Simulation summary

Formula, Symmetry, Theory, Volume [Å^3/atom]
NaLa2FeO6, "R-3, no. 148", GGA-PBEsol, 12.1